First-principles data

r2SCAN+rVV10 shifted to the HSE06 gap run on Cm₂Br₅ (P2₁/m) finished: refractive index (589 nm, 34° from c) = 2.19, 589 nm refractive index along an indicatrix axis inclined at 34° to a = 2.19, real part of the refractive index for E ∥ b at 589 nm = 2.85
r2SCAN shifted to the HSE06 gap run on Ta₄SrO₁₁ (P6₃22) finished: RI at 589 nm (polarization ⊥ c) = 2.12, c-axis refractive index at 589 nm = 2.19
r2SCAN+rVV10 shifted to the HSE06 gap run on K3NaMgCl6 (R-3c) finished: RI at 589 nm (polarization ⊥ c) = 1.62, c-axis refractive index at 589 nm = 1.63
r2SCAN shifted to the HSE06 gap run on Pu₂CuAgO₈ (P1̄) finished: 589 nm refractive index along an indicatrix axis inclined at 45° to a = 2.81, refractive index at 589 nm for light polarized at 44° to b = 3.26, 589 nm refractive index along an indicatrix axis inclined at 47° to a = 5.27
r2SCAN+rVV10 shifted to the HSE06 gap run on YCeBr₆ (C2/m) finished: real part of the refractive index for E ∥ b at 589 nm = 1.73, refractive index (589 nm, 34° from c) = 1.77, 589 nm refractive index along an indicatrix axis inclined at 51° to a = 1.78
r2SCAN shifted to the HSE06 gap run on Be₂TeSe (P4̄m2) finished: RI at 589 nm (polarization ⊥ c) = 2.61, c-axis refractive index at 589 nm = 2.62
r2SCAN shifted to the HSE06 gap run on AlI₃O₉ (P6₃) finished: RI at 589 nm (polarization ⊥ c) = 2.09, c-axis refractive index at 589 nm = 1.94
r2SCAN+U+rVV10 shifted to the HSE06 gap run on Zn2MnI6 (C2/m) finished: 589 nm refractive index along an indicatrix axis inclined at 5° to a = 2.18, real part of the refractive index for E ∥ b at 589 nm = 2.23, refractive index at 589 nm nearly normal to the ab plane = 2.28
r2SCAN+rVV10 shifted to the HSE06 gap run on Bi₂Na₂KCs₃ (P3m1) finished: RI at 589 nm (polarization ⊥ c) = 3.12, c-axis refractive index at 589 nm = 3.40
r2SCAN+rVV10 shifted to the HSE06 gap run on VCsOCl₄ (C2) finished: real part of the refractive index for E ∥ b at 589 nm = 1.86, refractive index (589 nm, 41° from c) = 2.07, 589 nm refractive index along an indicatrix axis inclined at 21° to a = 2.17
r2SCAN+U shifted to the HSE06 gap run on Ca3Ni2Si4O14 (C2/c) finished: refractive index at 589 nm nearly parallel to a* = 1.84, real part of the refractive index for E ∥ b at 589 nm = 1.88, refractive index (589 nm, 6° from c) = 1.97
r2SCAN shifted to the HSE06 gap run on BaCuScSe3 (Cmcm) finished: n_a(589 nm) = 3.01, real part of the refractive index for E ∥ b at 589 nm = 2.90, c-axis refractive index at 589 nm = 3.11
r2SCAN+rVV10 shifted to the HSE06 gap run on Pb₂BaBr₆ (P3̄1m) finished: RI at 589 nm (polarization ⊥ c) = 2.08, c-axis refractive index at 589 nm = 2.05
r2SCAN+rVV10 shifted to the HSE06 gap run on Cs3Zr7BCl20 (R-3c) finished: RI at 589 nm (polarization ⊥ c) = 2.38, c-axis refractive index at 589 nm = 2.36
r2SCAN+rVV10 shifted to the HSE06 gap run on C₁₆H₁₂Cl₂O₂ (P1̄) finished: refractive index (589 nm, 3° from c) = 1.66, refractive index at 589 nm for light polarized at 50° to b = 1.89, 589 nm refractive index along an indicatrix axis inclined at 35° to a = 1.91
r2SCAN+rVV10 shifted to the HSE06 gap run on GdTeBr (Pmmn) finished: n_a(589 nm) = 2.66, real part of the refractive index for E ∥ b at 589 nm = 3.00, c-axis refractive index at 589 nm = 2.45